the B(OH)2-OSi(OH)3 + H2F3⁻ reaction in water (B–O cleavage, borosilicate glass cluster model) (plus 3 explicit H2O, etchant conc. 1 M, proceeding associatively) was studied in ωB97M-V/C-PCM//B3LYP-D4 (remark: this method missed its lab check; in ωB97M-V/SMD it lies below a neighboring minimum, so is no barrier from that side), where its relative free energy of the second transition structure (H transfer) at 25 °C, with the sum of the isolated reactants set to zero equals 30.2 kJ mol⁻¹.

hydrolysis of the Si–O bond in the SiO2 cluster model Si(OH)F2-OSiH3 by H2O in aqueous solution (neat H₂O, associative path, 3 added explicit H₂O) was studied in ωB97M-V/C-PCM//B3LYP-D4 (remark: this method missed its lab check; in ωB97M-V/SMD it lies below a neighboring minimum, so is no barrier from that side), where its relative free energy of the second transition structure (H transfer) at 25 °C, with the sum of the isolated reactants set to zero equals 35.3 kJ mol⁻¹.

the aqueous cleavage of the Si-O bond of Si(CH3)(OH)2-OSiH3 (a cluster model of a low-k organosilicate) by HF with acetic acid (microsolvated by 3 additional H2O, c(preassociated etchant) = 1 mol/L, associative path) was studied in ωB97M-V/C-PCM//B3LYP-D4 (remark: this method missed its lab check; in ωB97M-V/SMD it lies below a neighboring minimum, so is no barrier from that side), where its relative free energy of the second transition structure (H transfer) at 25 °C, with the sum of the isolated reactants set to zero equals 51.9 kJ mol⁻¹.

the aqueous cleavage of the Ti-N bond of Ti(OOH)(OH)2-NHTi(OH)3 (a cluster model of titanium nitride in peroxide) by H3PO4 (3 further explicit waters, etchant at 1 mol/L, a path on which the metal first binds the new group) was studied in LC-ωPBE-D3(BJ)/SMD//B3LYP-D4 (remark: this method missed its lab check; in ωB97M-V/SMD it lies below a neighboring minimum, so is no barrier from that side; includes the metal's uptake of water; the metal may hold too few waters; forms with a further bridge, which can be much lower, were left out), where its relative free energy of the second transition structure (H transfer) at 25 °C, with the sum of the isolated reactants set to zero equals 8.1 kJ mol⁻¹.

the aqueous HF + HCl etch step that breaks the Si-O bond of the SiO2 model cluster Si(OSiH3)3-OH (microsolvated by 3 additional H2O, c(preassociated etchant) = 1 mol/L, associative path) was studied in ωB97M-V/C-PCM//B3LYP-D4 (remark: this method missed its lab check; in ωB97M-V/SMD it lies below a neighboring minimum, so is no barrier from that side), where its relative free energy of the second transition structure (H transfer) at 25 °C, with the sum of the isolated reactants set to zero equals 49.3 kJ mol⁻¹, its Gibbs free energy of TS3 (H transfer) relative to the separated reactants at 25 °C equals 36.5 kJ mol⁻¹ and its free energy of the H-transfer transition state TS4 relative to the isolated reactants at 25 °C equals 36.5 kJ mol⁻¹.

the aqueous cleavage of the Si-N bond of SiF3-N(SiH3)2 (a cluster model of silicon nitride) by acid hydrolysis with H3O⁺ (3 further explicit waters, etchant at 1 mol/L, associative path) was studied in LC-ωPBE-D3(BJ)/SMD//B3LYP-D4 (remark: this method missed its lab check; in ωB97M-V/SMD it lies below a neighboring minimum, so is no barrier from that side), where its TS2 free energy vs. free reactants (2 H transfers, 25 °C) equals 57.9 kJ mol⁻¹.

Within ωB97M-V/C-PCM//B3LYP-D4, cleavage of the Si–O bond of Si(CH3)(OH)2–OSiH3, a molecular model of a low-κ organosilicate dielectric, by HF together with H3PO4 in water (microsolvated by 3 additional H2O, c(preassociated etchant) = 1 mol/L, associative path) (remark: this method missed its lab check; in ωB97M-V/SMD it lies below a neighboring minimum, so is no barrier from that side) is found to have a relative free energy of the second transition structure (H transfer) at 25 °C, with the sum of the isolated reactants set to zero of 56.2 kJ mol⁻¹ and a Gibbs free energy of TS3 (Si-O bond cleavage) relative to the separated reactants at 25 °C of 59.3 kJ mol⁻¹.

Within PBE0-D3(BJ)/SMD//B3LYP-D4, the aqueous cleavage of the B-O bond of B(OH)2-OB(OH)2 (a cluster model of B2O3) by water (3 further explicit waters, in pure water, associative path) (remark: this method missed its lab check; in ωB97M-V/SMD it lies below a neighboring minimum, so is no barrier from that side) is found to have a relative free energy of the second transition structure (H transfer) at 25 °C, with the sum of the isolated reactants set to zero of 32.3 kJ mol⁻¹ and a Gibbs free energy of TS3 (H transfer) relative to the separated reactants at 25 °C of 40.6 kJ mol⁻¹.